## Au2Sb [C2/m]
r²SCAN results
width of the hyperbolic region: 0.00 eV
average interband contribution to Im(ε) in the 800–2500 nm range: 61

## SrCu4Ga6 [P-6m2]
r²SCAN results
width of the hyperbolic region: 0.00 eV
average interband contribution to Im(ε) in the 800–2500 nm range: 66

## La4Ni3Pd [Pmm2]
r²SCAN results
width of the hyperbolic region: 0.00 eV
average interband contribution to Im(ε) in the 800–2500 nm range: 26

## VCo3Ni4 [I4/mmm]
r²SCAN results
width of the hyperbolic region: 0.00 eV
average interband contribution to Im(ε) in the 800–2500 nm range: 49

## Mg3Ga7 [C2/m]
r²SCAN results
width of the hyperbolic region: 0.00 eV
average interband contribution to Im(ε) in the 800–2500 nm range: 91

## Sc2Cd2C [R-3m]
r²SCAN results
width of the hyperbolic region: 0.00 eV
average interband contribution to Im(ε) in the 800–2500 nm range: 33

## Sr2Rh3Ga5 [Ibam]
r²SCAN results
width of the hyperbolic region: 0.00 eV
average interband contribution to Im(ε) in the 800–2500 nm range: 39

## Mg5ZrRh6 [Cmmm]
r²SCAN results
width of the hyperbolic region: 0.00 eV
average interband contribution to Im(ε) in the 800–2500 nm range: 29

## Ru4Ga3Sn [P4/mmm]
r²SCAN results
width of the hyperbolic region: 0.00 eV
average interband contribution to Im(ε) in the 800–2500 nm range: 6.2

## SrZnIn [P6_3/mmc]
r²SCAN results
width of the hyperbolic region: 0.00 eV
average interband contribution to Im(ε) in the 800–2500 nm range: 20

## Ca4Mg3Au [P4/mmm]
r²SCAN results
width of the hyperbolic region: 0.00 eV
average interband contribution to Im(ε) in the 800–2500 nm range: 12

## NiGaSi [P4/nmm]
r²SCAN results
width of the hyperbolic region: 0.00 eV
average interband contribution to Im(ε) in the 800–2500 nm range: 17

## Y2Ir3GaSi4 [P-4m2]
r²SCAN results
width of the hyperbolic region: 0.00 eV
average interband contribution to Im(ε) in the 800–2500 nm range: 33

## ScFe3Ge2 [P6_3/mmc]
r²SCAN results
width of the hyperbolic region: 0.00 eV
average interband contribution to Im(ε) in the 800–2500 nm range: 34

## As4Te3 [R-3m]
r²SCAN+rVV10 results
width of the hyperbolic region: 0.00 eV
average interband contribution to Im(ε) in the 800–2500 nm range: 73

## Dy2Pd2In [P4/mbm]
r²SCAN results
width of the hyperbolic region: 0.00 eV
average interband contribution to Im(ε) in the 800–2500 nm range: 42

## Zn11Sn [I4_1/amd]
r²SCAN results
width of the hyperbolic region: 0.00 eV
average interband contribution to Im(ε) in the 800–2500 nm range: 116

## Ca4Au2Bi5 [P2/m]
r²SCAN+rVV10 results
width of the hyperbolic region: 0.00 eV
average interband contribution to Im(ε) in the 800–2500 nm range: 28

## Ca4ZnAl3 [Pmm2]
r²SCAN results
width of the hyperbolic region: 0.00 eV
average interband contribution to Im(ε) in the 800–2500 nm range: 28

## LaPt2In2 [I4/mmm]
r²SCAN results
width of the hyperbolic region: 0.00 eV
average interband contribution to Im(ε) in the 800–2500 nm range: 28

## CaPt4In6 [P-6m2]
r²SCAN results
width of the hyperbolic region: 0.00 eV
average interband contribution to Im(ε) in the 800–2500 nm range: 50

## PtCu5Zn6 [Cmmm]
r²SCAN results
width of the hyperbolic region: 0.00 eV
average interband contribution to Im(ε) in the 800–2500 nm range: 31

## LaYBiO2 [I4mm]
r²SCAN results
width of the hyperbolic region: 1.74 eV
average interband contribution to Im(ε) in the 800–2500 nm range: 0.54

## ScMg3Rh4 [R-3m]
r²SCAN results
width of the hyperbolic region: 0.00 eV
average interband contribution to Im(ε) in the 800–2500 nm range: 24